Simulation summary

Compound  Symmetry  Method  Average electron effective mass [m₀]
Tl$_2$CaHgF$_6$  No. 2  r2SCAN  0.76